crystal	system	theory	remark	surface stress along the cell's 5.09 Å edge (positive if tensile) [N/m]	surface stress perpendicular to the cell's 5.09 Å edge (positive if tensile) [N/m]	magnitude of the shear surface stress along the cell's 5.09 Å edge [N/m]
a free-standing (001) film of 6 cation layers cut from monoclinic (P21/c) HfO2	with 1 × (O replaced by 2 F) on each face per 26 Å² cell	r²SCAN+rVV10	not checked against measurements	1.28	0.46	1.25